First-principles data

When CsAu<sub>4</sub>Sn<sub>2</sub> in Fmm2, No. 42 is calculated with r2SCAN, the E<sub>form</sub> is -0.2 eV atom⁻¹.
When the H<sub>i</sub> defect in Pb<sub>2</sub>SeCl<sub>2</sub> in P-3m1, No. 164 is calculated with r2SCAN+rVV10, against HSE06's band edges, the deepest defect level measured from the nearest band edge is 0.70 eV, the E<sub>C</sub> − E<sub>D</sub> is 0.70 eV and the acceptor charge transition level referenced to the VBM is 1.49 eV.